When Sr₂LaMg₃Pd₆Hg₃ [F222] is calculated with DFT-HSE06, the density of states N(E) averaged over approximately E_F ± 0.4 eV is 0.354 states/eV per atom.